PBEsol ΔSCF on r2SCAN geometries gives Zr_Hf–O_i in monoclinic HfO2 (charge -2, atom: Hf with 8 O at 2.05 to 2.36 Å, 2.1 Å from the defect) (remark: such values missed their lab check, which had only other elements; the frozen core may make Hf's shifts 10 to 20% too large) a change in hafnium 4f binding energy from its perfect-crystal value of -0.62 eV.
HSE06 ΔSCF predicts that a Hf atom (bonded to 6 O at 1.94 to 2.27 Å; 3.5 Å from the defect's centre; 1.2 Å into the amorphous HfO2 from the interface) at interstitial H (charge +1; 4.6 Å into the amorphous HfO2 from the interface) in a stack of amorphous HfO2/amorphous SiO2 heterostructure (remark: atoms' shifts narrowly missed their lab check; one small model of the interface; the frozen core made Hf's shifts 21% too large in test molecules) has a defect-induced shift in the Hf 4f binding energy of the same atom of 0.28 eV.